- VPd3 [P63/mmc, No. 194], +1.5% biaxial strain in the (0001) plane: MEAM (force field) elastic strain energy 6.693 meV per atom, direction-averaged in-plane stress σip (positive for tension) 4.707 GPa
- Zr3Ti3GaBi2 [P-62m, No. 189], +2.4% biaxial strain in the (0001) plane: MACE-MPA-0 (machine-learned potential) elastic strain energy 13.98 meV per atom, direction-averaged in-plane stress σip (positive for tension) 4.255 GPa
- orthorhombic In2W3O12, +3% biaxial strain in the (001) plane, other dimensions held: DFT (PBEsol) elastic strain energy 9.598 meV per atom, direction-averaged in-plane stress σip (positive for tension) 2.955 GPa
- BaCuO2 [Cmmm, No. 65], +1.6% uniaxial strain along [010], other dimensions held: DFT (PBEsol) elastic strain energy 2.886 meV per atom, uniaxial stress (tension positive) 3.820 GPa
- La2TiGeO7 [Cmc21], +3% shear strain between [001] and [100]: DFT (PBEsol) elastic strain energy 4.243 meV per atom, tangential stress 3.698 GPa
- Y7In2Se3 [C2/m, No. 12], -1.5% biaxial strain in the (001) plane: DFT (PBEsol) elastic strain energy 3.321 meV per atom, direction-averaged in-plane stress σip (positive for tension) -1.355 GPa
- LiSc2BiO6 [R3, No. 146], -2.25% biaxial strain in the (0001) plane, other dimensions held: PET-OMAD-S (machine-learned potential) elastic strain energy 11.90 meV per atom, direction-averaged in-plane stress σip (positive for tension) -7.554 GPa
- Ni4Co2AuIn3 [Pm], +0.75% biaxial strain in the (001) plane: SevenNet-l3i5 (machine-learned potential) elastic strain energy 0.708 meV per atom, direction-averaged in-plane stress σip (positive for tension) 0.936 GPa
- Pb4HgTe5 [I4/mmm, No. 139], -2% biaxial strain in the (001) plane: PET-MAD-S 1.6 (machine-learned potential) elastic strain energy 9.478 meV per atom, direction-averaged in-plane stress σip (positive for tension) -2.360 GPa
- Ba3Ti2O7 [Imm2, No. 44], -1% biaxial strain in the (010) plane: r2SCAN meta-GGA elastic strain energy 2.242 meV per atom, direction-averaged in-plane stress σip (positive for tension) -2.151 GPa
- D019 Fe3Ga [P63/mmc], +1% uniaxial strain along [0001]: DFT (PBEsol) elastic strain energy 0.784 meV per atom, uniaxial stress (tension positive) 2.779 GPa
- K2CdTiO4 [I-4, No. 82], +2.25% shear strain between [001] and [110]: r2SCAN meta-GGA elastic strain energy 0.599 meV per atom, tangential stress 0.490 GPa
- Au2Ag3 [Immm], +3.6% shear strain between [010] and [100]: PET-OMAD-S (machine-learned potential) elastic strain energy 3.132 meV per atom, tangential stress 1.689 GPa
- SnGe4Si7 [Cm, No. 8], -2% biaxial strain in the (010) plane: DFT (PBEsol) elastic strain energy 10.07 meV per atom, direction-averaged in-plane stress σip (positive for tension) -3.675 GPa
- Ca2Ti2SnO8 [C2/m, No. 12], -1.5% uniaxial strain along [001]: DFT (PBEsol) elastic strain energy 1.667 meV per atom, uniaxial stress (tension positive) -2.749 GPa
- NbW5Mo [Fmm2], -1% biaxial strain in the (010) plane: PET-OMat-S (machine-learned potential) elastic strain energy 4.676 meV per atom, direction-averaged in-plane stress σip (positive for tension) -4.645 GPa
- double perovskite Cs2NaYbCl6, +2.4% biaxial strain in the (001) plane, other dimensions held: PET-OMat-S (machine-learned potential) elastic strain energy 4.217 meV per atom, direction-averaged in-plane stress σip (positive for tension) 0.823 GPa
- PdTe2 [P-3m1, No. 164], +1.5% biaxial strain in the (10-10) plane: PET-OMat-S (machine-learned potential) elastic strain energy 2.703 meV per atom, direction-averaged in-plane stress σip (positive for tension) 1.112 GPa
- ordered Ba0.5Sr0.5O [P-6m2, No. 187], +2% uniaxial strain along [11-20], other dimensions held: AM05 elastic strain energy 2.933 meV per atom, uniaxial stress (tension positive) 2.470 GPa
- Fe2PtAu3Ir2 [Pmmm, No. 47], -1.6% biaxial strain in the (010) plane: MACE-MPA-0 (machine-learned potential) elastic strain energy 5.667 meV per atom, direction-averaged in-plane stress σip (positive for tension) -3.863 GPa
- ordered Ge0.5Si0.5O2 [I41md, No. 109], +3% biaxial strain in the (001) plane, other dimensions held: PBEsol+D3(BJ) elastic strain energy 23.15 meV per atom, direction-averaged in-plane stress σip (positive for tension) 13.54 GPa
- Mo3S4 [R-3, No. 148], -2.25% uniaxial strain along [1-100], other dimensions held: DFT (PBEsol) elastic strain energy 4.108 meV per atom, uniaxial stress (tension positive) -2.917 GPa
- cubic perovskite SrFeO3 [Pm-3m], +1% biaxial strain in the (111) plane: CHGNet 0.3.0 (machine-learned potential) elastic strain energy 1.568 meV per atom, direction-averaged in-plane stress σip (positive for tension) 2.102 GPa
- Ba2BiTaO6 [C2/m, No. 12], +2% uniaxial strain along [100]: DFT (PBEsol) elastic strain energy 2.937 meV per atom, uniaxial stress (tension positive) 3.162 GPa